Simulation summary

r2SCAN run on indium gallium oxide (InGaO₃) in R3̄, #148, (0001)-oriented surface, Ga termination above 3 O finished: surface energy = 1.24 J/m²
r2SCAN run on K₂SrCuN₆O₁₂(100) in Fmmm, #69, a half layer of K₂O₄ termination above N finished: surface energy = 0.35 J/m²
r2SCAN+rVV10 run on SiTe2 in I-42d, (101) surface, ending in half a plane of Te over Te and Si finished: surface energy = 0.50 J/m²
r2SCAN run on ZrNF(100) in P2₁/c, #14, F termination above Zr finished: surface energy = 1.02 J/m²
r2SCAN run on intermetallic GdNiZn(101̄0) in P6̄2m, #189, Gd termination above Ni finished: surface energy = 1.50 J/m²
r2SCAN run on Ag2ZnSnS4 in I-42m, (101) surface, ending in half a plane of Zn over S finished: surface energy = 0.54 J/m²
r2SCAN run on TaNi3Pt4 in I4/mmm, (114) surface, ending in TaNi3Pt4 over TaNi3Pt4 finished: surface energy = 1.96 J/m²
r2SCAN run on rock-salt YS(100), YS termination above YS finished: surface energy = 0.65 J/m²
r2SCAN run on cadmium beryllium sulfide (Cd₄BeS₅) in I4̄, #82, (100)-oriented surface, S termination above Cd and Cd finished: surface energy = 0.81 J/m²
r2SCAN run on Y₅Si₃C(0001) in P6₃/mcm, #193, a half layer of Y₂C termination above Y₃Si₃ finished: surface energy = 1.07 J/m²
r2SCAN run on intermetallic LaPt₂In₇(101) in I4/mmm, #139, a half layer of In termination above In and In finished: surface energy = 0.90 J/m²
r2SCAN run on potassium thallium oxide (KTlO₂) in R3̄m, #166, (101̄1)-oriented surface, a half layer of K termination above O finished: surface energy = 0.62 J/m²
r2SCAN+rVV10 run on Cs₂GeSe₄(111̄) in C2/m, #12, Cs termination above Se finished: surface energy = 0.20 J/m²
r2SCAN+rVV10 run on UTe4Br5 in P-1, (010) surface, ending in Br over Br and Te finished: surface energy = 0.19 J/m²
r2SCAN run on lanthanum palladium germanide (LaPd₂Ge) in Pnma, #62, (101)-oriented surface, La termination above La and Ge finished: surface energy = 1.06 J/m²
r2SCAN+rVV10 run on strontium indium phosphide (Sr₃In₂P₄) in Pnnm, #58, (100)-oriented surface, a half layer of Sr termination above In finished: surface energy = 0.74 J/m²
r2SCAN+rVV10 run on indium tin sulfide (In₂Sn₂S₃) in C2/c, #15, (110)-oriented surface, In termination above S finished: surface energy = 0.32 J/m²
r2SCAN run on Ba2Pd2Ga3 in C2/m, (100) surface, ending in Ga over Ba finished: surface energy = 0.73 J/m²
r2SCAN run on barium copper scandium sulfide (BaCuScS₃) in Cmcm, #63, (100)-oriented surface, BaCuScS₃ termination above BaCuScS₃ finished: surface energy = 0.80 J/m²
r2SCAN run on Sc3FeC4 in Immm, (101) surface, ending in half a plane of Sc over Sc and 2 C finished: surface energy = 2.24 J/m²
r2SCAN+rVV10 run on ErCsSiS₄(010) in P2₁2₁2₁, #19, a half layer of S termination above S finished: surface energy = 0.36 J/m²
r2SCAN run on LaP₃O₉(010) in C222₁, #20, 2 O termination above 2 P finished: surface energy = 0.68 J/m²
r2SCAN run on intermetallic Ba₂Rh₂In₃(201̄) in C2/m, #12, Ba termination above In finished: surface energy = 0.71 J/m²
r2SCAN run on SrCa2In2Ge in Cmcm, (001) surface, ending in In over Ca finished: surface energy = 0.81 J/m²